Simulation summary

[r2SCAN+rVV10 shifted to the HSE06 gap] orthorhombic C6H7O2P (Pna21): static refractive index n(0) = 1.76, high-frequency dielectric constant = 3.09, refractive index at 589 nm = 1.80, static electronic birefringence = 0.210, Δn(589 nm) = 0.238, Abbe number = 26
[r2SCAN+rVV10 shifted to the HSE06 gap] W3Te2Se4 (P3m1): static refractive index n(0) = 3.55, high-frequency dielectric constant = 12.6, refractive index at 589 nm = 4.17, static electronic birefringence = 0.769, Δn(589 nm) = 1.143, photon energy at which the direct absorption coefficient reaches 1 μm⁻¹ = 1.64 eV
[r2SCAN+rVV10 shifted to the HSE06 gap] triclinic C3H8N10O4 (P-1): static refractive index n(0) = 1.77, high-frequency dielectric constant = 3.13, refractive index at 589 nm = 1.83, static electronic birefringence = 0.327, Δn(589 nm) = 0.371, Abbe number = 16
[r2SCAN shifted to the HSE06 gap] triclinic AgTiMoO6 (P1): static refractive index n(0) = 2.81, high-frequency dielectric constant = 7.91, static electronic birefringence = 0.776, Δn(589 nm) = 0.548, photon energy at which the direct absorption coefficient reaches 1 μm⁻¹ = 1.88 eV, calculated absorption onset relative to the band gap = 0.11 eV
[r2SCAN+rVV10 shifted to the HSE06 gap] trigonal ZnGeSe2 (P3m1): static refractive index n(0) = 3.23, high-frequency dielectric constant = 10.5, refractive index at 589 nm = 4.16, static electronic birefringence = 0.115, Δn(589 nm) = 0.097, photon energy at which the direct absorption coefficient reaches 1 μm⁻¹ = 1.90 eV
[r2SCAN shifted to the HSE06 gap] GdTa4O12 (Pm): static refractive index n(0) = 2.26, high-frequency dielectric constant = 5.12, refractive index at 589 nm = 2.26, static electronic birefringence = 0.145, Δn(589 nm) = 0.758, photon energy at which the direct absorption coefficient reaches 1 μm⁻¹ = 1.57 eV
[r2SCAN shifted to the HSE06 gap] tetragonal BiPd2F11 (I4/mcm): static refractive index n(0) = 1.95, high-frequency dielectric constant = 3.79, refractive index at 589 nm = 2.04, static electronic birefringence = 0.048, Δn(589 nm) = 0.060, Abbe number = 12
[r2SCAN+rVV10 shifted to the HSE06 gap] orthorhombic CsK2HgCl5 (Immm): static refractive index n(0) = 1.71, high-frequency dielectric constant = 2.93, refractive index at 589 nm = 1.75, static electronic birefringence = 0.053, Δn(589 nm) = 0.063, Abbe number = 26
[r2SCAN shifted to the HSE06 gap] tetragonal Cu2ZnF8 (P4/mcc): static refractive index n(0) = 1.76, high-frequency dielectric constant = 3.11, refractive index at 589 nm = 1.83, static electronic birefringence = 0.166, Δn(589 nm) = 0.189, Abbe number = 16
[r2SCAN+U shifted to the HSE06 gap] NiTi4(PO4)6 (R-3): static refractive index n(0) = 1.83, high-frequency dielectric constant = 3.36, refractive index at 589 nm = 1.88, static electronic birefringence = 0.010, Δn(589 nm) = 0.014, Abbe number = 24
[r2SCAN+rVV10 shifted to the HSE06 gap] Li2CuPuCl8 (P-1): static refractive index n(0) = 1.93, high-frequency dielectric constant = 3.72, refractive index at 589 nm = 2.06, static electronic birefringence = 0.185, Δn(589 nm) = 0.296, photon energy at which the direct absorption coefficient reaches 1 μm⁻¹ = 2.43 eV
[r2SCAN+U shifted to the HSE06 gap] trigonal CsMo3O8 (P-3m1): static refractive index n(0) = 2.04, high-frequency dielectric constant = 4.16, refractive index at 589 nm = 2.25, static electronic birefringence = 0.041, Δn(589 nm) = 0.153, photon energy at which the direct absorption coefficient reaches 1 μm⁻¹ = 2.41 eV
[r2SCAN shifted to the HSE06 gap+SOC] BiScO3 (Pnma): static refractive index n(0) = 2.43, high-frequency dielectric constant = 5.93, refractive index at 589 nm = 2.55, static electronic birefringence = 0.065, Δn(589 nm) = 0.074, Abbe number = 16
[r2SCAN shifted to the HSE06 gap] triclinic TlIn2AlF6 (P-1): static refractive index n(0) = 2.02, high-frequency dielectric constant = 4.10, refractive index at 589 nm = 2.17, static electronic birefringence = 0.311, Δn(589 nm) = 0.456, Abbe number = 7.9
[r2SCAN shifted to the HSE06 gap] CuAu-ordered copper indium sulfide (P-4m2): static refractive index n(0) = 2.72, high-frequency dielectric constant = 7.42, refractive index at 589 nm = 2.79, static electronic birefringence = 0.130, Δn(589 nm) = 0.138, photon energy at which the direct absorption coefficient reaches 1 μm⁻¹ = 1.14 eV [experimental value: CuInS2 (I-42d): electronic permittivity = 6.3 (298 K, from refractive index squared), size of the birefringence = 0.0082 (ne < no); CuInS2 (chalcopyrite, I-42d): refractive index = 2.6]
[r2SCAN+rVV10 shifted to the HSE06 gap] triclinic C16H17N3O3 (P-1): static refractive index n(0) = 1.72, high-frequency dielectric constant = 2.97, refractive index at 589 nm = 1.76, static electronic birefringence = 0.155, Δn(589 nm) = 0.180, Abbe number = 26
[r2SCAN+U shifted to the HSE06 gap] orthorhombic Sr2FeO3 (Immm): static refractive index n(0) = 2.02, high-frequency dielectric constant = 4.08, refractive index at 589 nm = 2.11, static electronic birefringence = 0.122, Δn(589 nm) = 0.200, photon energy at which the direct absorption coefficient reaches 1 μm⁻¹ = 3.15 eV
[r2SCAN+rVV10 shifted to the HSE06 gap] rhombohedral lithium hexachloroniobate (R-3): static refractive index n(0) = 2.16, high-frequency dielectric constant = 4.65, refractive index at 589 nm = 2.32, static electronic birefringence = 0.025, Δn(589 nm) = 0.038, Abbe number = 7.9
[r2SCAN shifted to the HSE06 gap] monoclinic BaW2O4(PO4)2 (P21/c): static refractive index n(0) = 1.85, high-frequency dielectric constant = 3.43, refractive index at 589 nm = 1.89, static electronic birefringence = 0.142, Δn(589 nm) = 0.153, Abbe number = 38
[r2SCAN shifted to the HSE06 gap+SOC] Na2ICl (R-3m): static refractive index n(0) = 1.75, high-frequency dielectric constant = 3.05, refractive index at 589 nm = 1.78, static electronic birefringence = 0.001, Δn(589 nm) = 0.001, Abbe number = 31
[r2SCAN+rVV10 shifted to the HSE06 gap] rhombohedral InNb4Te4Se4 (R3m): static refractive index n(0) = 3.63, high-frequency dielectric constant = 13.2, refractive index at 589 nm = 3.21, static electronic birefringence = 0.128, Δn(589 nm) = 0.352, photon energy at which the direct absorption coefficient reaches 1 μm⁻¹ = 1.07 eV
[r2SCAN+U+rVV10 shifted to the HSE06 gap] monoclinic SnV2Cl6 (C2/m): static refractive index n(0) = 1.98, high-frequency dielectric constant = 3.93, refractive index at 589 nm = 2.05, static electronic birefringence = 0.124, Δn(589 nm) = 0.135, Abbe number = 19
[r2SCAN+rVV10 shifted to the HSE06 gap] LiNb6Cl19 (Pmma): static refractive index n(0) = 2.34, high-frequency dielectric constant = 5.46, refractive index at 589 nm = 2.18, static electronic birefringence = 0.301, Δn(589 nm) = 0.174, photon energy at which the direct absorption coefficient reaches 1 μm⁻¹ = 1.76 eV
[r2SCAN+rVV10 shifted to the HSE06 gap] orthorhombic K2BaCeS4 (Imma): static refractive index n(0) = 2.20, high-frequency dielectric constant = 4.83, refractive index at 589 nm = 2.51, static electronic birefringence = 0.176, Δn(589 nm) = 0.331, photon energy at which the direct absorption coefficient reaches 1 μm⁻¹ = 2.20 eV